DFT results

LDA gives La₇Nb(211) [Fm3̄m] a surface energy of 0.81 J/m².
r2SCAN predicts that CaAg₂V₄O₁₂(101) [P4/nbm] has a surface energy of 0.60 J/m².
PBEsol predicts that Li₇Zn₂P(101̄4) [R3m] has a surface energy of 0.61 J/m².
r2SCAN gives the (001) surface of La2Tm3Ru2 [I4/mmm] a surface energy of 0.72 J/m².